Relaxed structures from a DFT study of Cu on Ga's site at the As core of the Lomer edge dislocation in GaAs (F-43m)

They can include metastable forms and reference structures, such as a clean host or a free molecule. Learned potentials proposed many of the starting structures, and made any amorphous part.

The defect in the dipole's cell (As280CuGa279), relaxed in r2SCAN:
560
Lattice="19.9079 -20.1493 -2.0116 19.9108 20.1493 1.9971 0 0 16.0337" pbc="T T T"
Ga 19.94 -17.999 -0.017
As 22.043 -16.564 -0.014
As 18.069 -16.498 -0.012
Ga 24.444 -12.285 -0.013
Ga 20.454 -12.248 -0.012
Ga 16.554 -12.145 -0.012
Ga 12.636 -11.98 -0.01
As 26.519 -10.885 -0.012
As 18.54 -10.753 -0.011
As 22.466 -10.811 -0.012
As 10.616 -10.669 -0.004
As 14.642 -10.674 -0.01
Ga 8.621 -6.673 0
Ga 12.606 -6.673 -0.008
Ga 16.516 -6.563 -0.01
Ga 20.391 -6.475 -0.01
Ga 24.407 -6.459 -0.011
Ga 28.506 -6.36 -0.011
Ga 32.579 -6.367 -0.011
As 10.614 -5.367 -0.004
As 6.712 -5.225 -0.002
As 14.515 -5.225 -0.006
As 18.372 -5.036 -0.008
As 22.337 -5.024 -0.009
As 26.381 -4.966 -0.01
As 34.677 -4.964 -0.012
As 30.544 -4.838 -0.012
Ga 9.396 -1.244 -0.006
Ga 11.831 -1.246 -0.001
Ga 5.544 -0.823 -0.003
Ga 15.682 -0.824 -0.005
Ga 1.522 -0.735 -0.002
Ga 19.702 -0.741 -0.006
Ga 23.745 -0.691 -0.008
Ga 37.262 -0.661 -0.015
Ga 27.863 -0.594 -0.01
Cu 33.332 -0.609 -0.013
As 32.827 -1.96 1.898
Ga 35.929 2.192 1.933
Ga 32.249 2.642 1.899
As 19.531 -19.4 1.987
Ga 18.296 -15.095 1.99
Ga 22.262 -15.143 1.99
As 20.333 -13.669 1.992
As 24.351 -13.741 1.99
As 16.472 -13.519 1.992
Ga 18.548 -9.361 1.993
Ga 22.475 -9.365 1.992
Ga 26.517 -9.39 1.991
Ga 10.615 -9.328 2
Ga 14.64 -9.331 1.993
As 8.601 -8.014 2.004
As 12.629 -8.014 1.997
As 16.591 -7.931 1.995
As 20.486 -7.899 1.994
As 24.48 -7.925 1.992
As 28.521 -7.873 1.99
Ga 10.612 -4.035 2
Ga 6.831 -3.863 2.004
Ga 14.394 -3.864 1.997
Ga 18.176 -3.625 1.996
Ga 22.154 -3.591 1.995
Ga 26.266 -3.501 1.991
Ga 34.747 -3.496 2
Ga 30.658 -3.335 2.006
As 8.784 -2.52 1.996
As 12.441 -2.522 2.006
As 5.104 -2.215 2
As 16.121 -2.215 2
As 20.062 -2.146 1.997
As 24.078 -2.113 1.994
As 36.95 -2.113 1.979
As 28.265 -2.019 1.986
Ga 8.185 1.905 1.997
Ga 13.042 1.904 2.003
Ga 4.052 2.097 1.999
Ga 17.177 2.095 2.001
Ga 21.195 2.147 1.998
Ga 25.138 2.208 1.993
Ga 28.794 2.692 1.981
As 10.616 3.1 2
As 6.242 3.46 1.996
As 14.989 3.457 2.004
As 19.097 3.581 2.002
As 23.072 3.641 2
As 26.77 3.946 1.998
As 34.271 3.919 1.985
As 30.54 4.278 1.992
Ga 8.607 7.718 2
Ga 12.631 7.717 2.001
Ga 16.699 7.862 2.002
Ga 20.689 7.898 2.002
Ga 24.585 8.013 1.999
Ga 28.507 8.174 1.996
As 10.618 9.239 2
As 14.625 9.261 2.001
As 18.678 9.333 2.002
As 22.598 9.399 2
As 26.499 9.477 2
Ga 24.622 13.589 1.999
Ga 16.732 13.692 2
Ga 20.744 13.679 1.999
As 18.8 15.127 1.998
As 22.765 15.114 1.997
Ga 33.187 -0.675 3.949
Ga 19.934 -18.007 3.993
As 22.035 -16.568 3.993
As 18.059 -16.51 3.993
Ga 20.452 -12.25 3.996
Ga 24.442 -12.286 3.995
Ga 16.553 -12.145 3.996
Ga 12.636 -11.978 4
As 26.518 -10.887 3.995
As 18.539 -10.754 3.997
As 22.464 -10.812 3.996
As 10.617 -10.668 4.004
As 14.642 -10.673 3.999
Ga 8.621 -6.673 4.009
Ga 12.606 -6.673 4
Ga 16.515 -6.563 3.998
Ga 20.389 -6.476 3.998
Ga 24.403 -6.462 3.996
Ga 28.489 -6.378 3.998
Ga 32.577 -6.383 4.004
As 10.614 -5.366 4.005
As 6.712 -5.224 4.007
As 14.515 -5.225 4.002
As 18.371 -5.036 4
As 22.335 -5.025 3.999
As 26.376 -4.969 3.993
As 34.682 -4.986 3.995
As 30.529 -4.864 3.992
Ga 9.395 -1.244 4.002
Ga 11.83 -1.245 4.007
Ga 5.539 -0.823 4.005
Ga 15.683 -0.824 4.003
Ga 1.515 -0.739 4.003
Ga 19.704 -0.741 4.001
Ga 23.749 -0.695 3.997
Ga 37.279 -0.696 3.978
Ga 27.85 -0.621 3.982
As 7.741 0.52 3.999
As 13.485 0.519 4.008
As 3.663 0.693 4.001
As 17.561 0.692 4.005
As 21.597 0.748 4.002
As 25.638 0.824 3.998
As 35.396 0.827 3.967
As 31.782 1.349 3.969
As 29.295 1.356 3.989
Ga 10.616 4.631 4.004
Ga 6.408 4.906 4.002
Ga 14.824 4.904 4.007
Ga 18.878 5.005 4.006
Ga 22.848 5.054 4.004
Ga 26.677 5.312 4
Ga 34.37 5.292 3.979
Ga 30.53 5.574 3.989
As 8.584 6.208 4.003
As 12.649 6.207 4.005
As 16.79 6.404 4.007
As 20.81 6.475 4.006
As 24.661 6.639 4.005
As 28.52 6.843 4
As 32.538 6.842 3.994
Ga 10.622 10.749 4.005
Ga 14.631 10.756 4.006
Ga 18.668 10.782 4.005
Ga 22.59 10.792 4.005
Ga 26.5 10.821 4.004
As 16.666 12.22 4.003
As 24.549 12.22 4.003
As 12.628 12.271 4.004
As 20.652 12.252 4.003
Ga 22.957 16.528 4.001
Ga 18.969 16.568 3.999
As 21.071 18.005 3.997
As 19.532 -19.401 6.002
Ga 18.288 -15.103 6.001
Ga 22.258 -15.146 5.999
As 20.327 -13.675 5.999
As 24.348 -13.743 5.998
As 16.474 -13.516 6.002
Ga 18.547 -9.362 6.001
Ga 22.473 -9.365 6
Ga 26.512 -9.397 6.001
Ga 10.615 -9.328 6.009
Ga 14.64 -9.33 6.003
As 8.602 -8.014 6.012
As 12.628 -8.014 6.005
As 16.591 -7.931 6.003
As 20.485 -7.9 6.002
As 24.478 -7.926 6
As 28.515 -7.883 6
Ga 10.612 -4.035 6.009
Ga 6.831 -3.863 6.013
Ga 14.394 -3.864 6.005
Ga 18.175 -3.625 6.004
Ga 22.151 -3.593 6.003
Ga 26.248 -3.516 6
Ga 34.801 -3.529 5.996
Ga 30.547 -3.378 5.999
As 8.784 -2.52 6.004
As 12.441 -2.521 6.014
As 5.104 -2.215 6.008
As 16.12 -2.215 6.008
As 20.061 -2.146 6.006
As 24.075 -2.113 6.003
As 36.964 -2.114 5.992
As 28.242 -2.019 5.998
As 32.811 -2.024 6.001
Ga 8.182 1.904 6.005
Ga 13.042 1.904 6.011
Ga 4.046 2.095 6.007
Ga 17.179 2.094 6.009
Ga 21.198 2.145 6.006
Ga 25.14 2.205 6.002
Ga 35.906 2.19 5.975
Ga 28.8 2.682 5.993
Ga 32.259 2.67 5.98
As 10.615 3.099 6.008
As 6.238 3.459 6.004
As 14.99 3.456 6.012
As 19.1 3.58 6.01
As 23.075 3.639 6.008
As 26.776 3.94 6.003
As 34.278 3.936 5.995
As 30.533 4.282 5.999
Ga 8.605 7.716 6.008
Ga 12.63 7.715 6.009
Ga 16.7 7.86 6.01
Ga 20.69 7.897 6.01
Ga 24.585 8.013 6.009
Ga 28.508 8.173 6.004
As 10.617 9.236 6.008
As 14.626 9.258 6.008
As 18.679 9.332 6.009
As 22.599 9.399 6.009
As 26.5 9.476 6.008
Ga 24.622 13.589 6.008
Ga 16.742 13.678 6.012
Ga 20.746 13.678 6.007
As 18.801 15.126 6.003
As 22.765 15.114 6.005
Ga 19.934 -18.006 8.011
As 22.035 -16.568 8.003
As 18.059 -16.51 8.008
Ga 20.452 -12.251 8.003
Ga 24.44 -12.288 8.003
Ga 16.553 -12.145 8.009
Ga 12.636 -11.978 8.012
As 26.515 -10.89 8.004
As 18.539 -10.754 8.006
As 22.463 -10.812 8.003
As 10.617 -10.668 8.013
As 14.642 -10.673 8.007
Ga 8.621 -6.673 8.017
Ga 12.606 -6.673 8.009
Ga 16.515 -6.563 8.007
Ga 20.388 -6.476 8.006
Ga 24.399 -6.466 8.006
Ga 28.48 -6.386 8.005
Ga 32.577 -6.389 8.005
As 10.614 -5.366 8.013
As 6.712 -5.224 8.015
As 14.515 -5.225 8.011
As 18.371 -5.036 8.009
As 22.334 -5.025 8.008
As 26.372 -4.972 8.006
As 34.681 -4.981 8.005
As 30.525 -4.867 8.005
Ga 9.394 -1.244 8.011
Ga 11.83 -1.245 8.016
Ga 5.538 -0.823 8.014
Ga 15.684 -0.824 8.012
Ga 1.516 -0.741 8.015
Ga 19.705 -0.742 8.011
Ga 23.748 -0.697 8.009
Ga 37.291 -0.703 8.002
Ga 27.844 -0.624 8.007
Ga 33.21 -0.633 8.003
As 7.74 0.519 8.008
As 13.485 0.519 8.017
As 3.662 0.693 8.011
As 17.562 0.692 8.013
As 21.598 0.747 8.011
As 25.637 0.823 8.01
As 35.408 0.825 8.001
As 29.287 1.355 8.006
As 31.773 1.354 8.005
Ga 10.615 4.63 8.012
Ga 6.405 4.905 8.009
Ga 14.825 4.903 8.015
Ga 18.88 5.003 8.014
Ga 22.851 5.052 8.012
Ga 26.682 5.307 8.008
Ga 34.372 5.298 8.003
Ga 30.531 5.574 8.006
As 8.582 6.206 8.011
As 12.649 6.204 8.013
As 16.791 6.402 8.015
As 20.812 6.473 8.014
As 24.665 6.636 8.011
As 28.521 6.842 8.008
As 32.538 6.842 8.003
Ga 10.618 10.74 8.014
Ga 14.634 10.748 8.015
Ga 18.672 10.776 8.015
Ga 22.59 10.793 8.013
Ga 26.5 10.821 8.012
As 16.669 12.211 8.014
As 24.549 12.22 8.011
As 12.627 12.26 8.014
As 20.652 12.252 8.011
Ga 22.958 16.527 8.009
Ga 18.98 16.557 8.007
As 21.071 18.005 8.006
As 19.531 -19.4 10.016
Ga 18.295 -15.095 10.012
Ga 22.261 -15.144 10.008
As 20.333 -13.669 10.006
As 24.35 -13.742 10.007
As 16.472 -13.518 10.012
Ga 18.547 -9.362 10.01
Ga 22.473 -9.366 10.008
Ga 26.512 -9.397 10.008
Ga 10.615 -9.329 10.018
Ga 14.64 -9.331 10.012
As 8.601 -8.014 10.021
As 12.628 -8.014 10.014
As 16.591 -7.931 10.012
As 20.485 -7.899 10.01
As 24.478 -7.927 10.011
As 28.515 -7.883 10.01
Ga 10.612 -4.035 10.017
Ga 6.831 -3.863 10.021
Ga 14.394 -3.864 10.013
Ga 18.175 -3.625 10.013
Ga 22.152 -3.593 10.013
Ga 26.248 -3.516 10.014
Ga 34.801 -3.529 10.013
Ga 30.547 -3.378 10.012
As 8.784 -2.52 10.012
As 12.441 -2.521 10.022
As 5.104 -2.215 10.018
As 16.121 -2.215 10.017
As 20.062 -2.146 10.015
As 24.076 -2.114 10.015
As 36.964 -2.114 10.012
As 28.243 -2.019 10.016
As 32.811 -2.023 10.007
Ga 8.182 1.904 10.014
Ga 13.042 1.904 10.02
Ga 4.046 2.095 10.017
Ga 17.179 2.094 10.018
Ga 21.198 2.145 10.017
Ga 25.14 2.205 10.018
Ga 35.906 2.19 10.026
Ga 28.8 2.683 10.019
Ga 32.259 2.67 10.031
As 10.614 3.099 10.017
As 6.238 3.459 10.013
As 14.99 3.456 10.02
As 19.1 3.58 10.019
As 23.075 3.64 10.017
As 26.776 3.94 10.013
As 34.278 3.936 10.01
As 30.533 4.282 10.013
Ga 8.603 7.713 10.016
Ga 12.63 7.712 10.017
Ga 16.701 7.857 10.019
Ga 20.692 7.895 10.018
Ga 24.585 8.013 10.015
Ga 28.508 8.173 10.013
As 10.616 9.232 10.017
As 14.626 9.253 10.018
As 18.681 9.327 10.018
As 22.599 9.399 10.016
As 26.5 9.476 10.015
Ga 24.622 13.589 10.016
Ga 16.745 13.676 10.017
Ga 20.747 13.676 10.016
As 18.802 15.125 10.015
As 22.765 15.114 10.014
Ga 19.94 -17.999 12.021
As 22.042 -16.565 12.011
As 18.069 -16.498 12.012
Ga 24.443 -12.285 12.012
Ga 20.454 -12.249 12.012
Ga 16.554 -12.145 12.017
Ga 12.635 -11.98 12.022
As 26.518 -10.886 12.015
As 18.54 -10.753 12.014
As 22.465 -10.811 12.012
As 10.616 -10.669 12.021
As 14.642 -10.674 12.016
Ga 8.621 -6.673 12.026
Ga 12.606 -6.673 12.018
Ga 16.515 -6.563 12.016
Ga 20.389 -6.476 12.015
Ga 24.402 -6.462 12.015
Ga 28.488 -6.378 12.013
Ga 32.577 -6.383 12.007
As 10.613 -5.366 12.021
As 6.712 -5.225 12.023
As 14.515 -5.225 12.019
As 18.372 -5.036 12.017
As 22.335 -5.025 12.017
As 26.375 -4.97 12.019
As 34.682 -4.985 12.015
As 30.529 -4.865 12.018
Ga 9.395 -1.244 12.019
Ga 11.83 -1.245 12.024
Ga 5.54 -0.823 12.023
Ga 15.684 -0.824 12.021
Ga 1.515 -0.738 12.027
Ga 19.704 -0.741 12.02
Ga 23.749 -0.695 12.021
Ga 37.279 -0.696 12.026
Ga 27.85 -0.621 12.033
As 7.741 0.52 12.017
As 13.485 0.519 12.026
As 3.663 0.693 12.021
As 17.561 0.692 12.022
As 21.597 0.748 12.021
As 25.637 0.824 12.022
As 35.396 0.827 12.034
As 31.783 1.349 12.042
As 29.295 1.356 12.023
Ga 10.616 4.63 12.021
Ga 6.407 4.906 12.018
Ga 14.824 4.903 12.024
Ga 18.879 5.004 12.023
Ga 22.849 5.053 12.022
Ga 26.677 5.312 12.017
Ga 34.37 5.292 12.026
Ga 30.53 5.574 12.022
As 8.583 6.206 12.021
As 12.649 6.205 12.023
As 16.79 6.402 12.024
As 20.81 6.474 12.023
As 24.662 6.639 12.018
As 28.52 6.842 12.016
As 32.538 6.842 12.013
Ga 10.618 10.74 12.02
Ga 14.634 10.748 12.02
Ga 18.671 10.776 12.021
Ga 22.591 10.792 12.021
Ga 26.5 10.821 12.02
As 16.669 12.212 12.02
As 24.549 12.219 12.019
As 12.627 12.26 12.02
As 20.653 12.251 12.02
Ga 22.958 16.527 12.019
Ga 18.98 16.557 12.022
As 21.072 18.005 12.018
Ga 33.187 -0.675 12.059
As 19.542 -19.399 14.018
Ga 18.3 -15.092 14.017
Ga 22.264 -15.142 14.016
As 20.336 -13.667 14.016
As 24.353 -13.74 14.015
As 16.474 -13.518 14.019
Ga 18.548 -9.362 14.018
Ga 22.475 -9.365 14.017
Ga 26.517 -9.39 14.019
Ga 10.615 -9.329 14.026
Ga 14.64 -9.331 14.02
As 8.601 -8.014 14.029
As 12.628 -8.014 14.022
As 16.591 -7.931 14.02
As 20.486 -7.899 14.019
As 24.48 -7.925 14.019
As 28.521 -7.873 14.021
Ga 10.612 -4.035 14.026
Ga 6.832 -3.863 14.029
Ga 14.395 -3.864 14.022
Ga 18.176 -3.625 14.021
Ga 22.154 -3.591 14.021
Ga 26.266 -3.501 14.023
Ga 34.747 -3.495 14.009
Ga 30.657 -3.336 14.004
As 8.784 -2.52 14.021
As 12.441 -2.522 14.03
As 5.105 -2.215 14.026
As 16.121 -2.215 14.025
As 20.062 -2.146 14.024
As 24.078 -2.113 14.024
As 36.951 -2.113 14.025
As 28.265 -2.019 14.028
Ga 8.185 1.905 14.022
Ga 13.042 1.904 14.028
Ga 4.052 2.097 14.025
Ga 17.177 2.095 14.026
Ga 21.196 2.147 14.025
Ga 25.138 2.208 14.028
Ga 28.794 2.692 14.031
As 10.616 3.099 14.026
As 6.242 3.46 14.022
As 14.989 3.457 14.029
As 19.097 3.581 14.028
As 23.072 3.641 14.026
As 26.77 3.946 14.018
As 34.271 3.919 14.02
As 30.539 4.278 14.02
Ga 8.605 7.716 14.025
Ga 12.63 7.715 14.026
Ga 16.7 7.86 14.027
Ga 20.69 7.898 14.027
Ga 24.585 8.012 14.024
Ga 28.507 8.174 14.021
As 10.617 9.237 14.026
As 14.626 9.258 14.027
As 18.678 9.332 14.027
As 22.598 9.399 14.025
As 26.499 9.477 14.023
Ga 24.622 13.588 14.024
Ga 16.742 13.678 14.022
Ga 20.746 13.677 14.025
As 18.801 15.126 14.026
As 22.765 15.114 14.023
As 32.827 -1.959 14.111
Ga 35.929 2.193 14.067
Ga 32.249 2.642 14.112
As 7.744 0.52 16.025
As 13.484 0.519 16.034
As 3.67 0.694 16.028
As 17.559 0.692 16.031
As 21.592 0.748 16.029
As 25.631 0.823 16.027
As 35.361 0.814 16.017
As 31.799 1.198 16.022
As 29.306 1.371 16.023
Ga 10.617 4.631 16.03
Ga 6.409 4.907 16.027
Ga 14.824 4.904 16.032
Ga 18.877 5.005 16.031
Ga 22.847 5.055 16.03
Ga 26.677 5.311 16.025
Ga 34.373 5.29 16.019
Ga 30.524 5.573 16.023
As 8.585 6.208 16.029
As 12.649 6.207 16.031
As 16.789 6.404 16.033
As 20.808 6.475 16.031
As 24.661 6.639 16.028
As 28.517 6.845 16.025
As 32.537 6.838 16.02
Ga 10.622 10.749 16.029
Ga 14.631 10.756 16.029
Ga 18.667 10.782 16.031
Ga 22.59 10.792 16.03
Ga 26.5 10.82 16.029
As 16.666 12.22 16.031
As 24.548 12.219 16.028
As 12.628 12.271 16.03
As 20.652 12.252 16.029
Ga 22.958 16.528 16.027
Ga 18.969 16.568 16.03
As 21.071 18.005 16.027
